Computed values

| compound | space group | system | theory | tensile surface stress τ averaged over in-plane directions [N/m] |
|---|---|---|---|---|
| ScPSe2S2 (011) | P-1, no. 2 | Se-terminated, with S, P and Sc beneath | r2SCAN+rVV10 | 0.4 |